ordered In0.2Al0.8N (No. 36) / r2SCAN+rVV10, Reuss's bound at 300 K / Reuss bulk modulus at 300 K by r2SCAN with dispersion forces: 191.4 GPa
ordered In0.5Al0.5N (No. 33) / r2SCAN+rVV10, Reuss's bound at 300 K / Reuss bulk modulus at 300 K by r2SCAN with dispersion forces: 172.0 GPa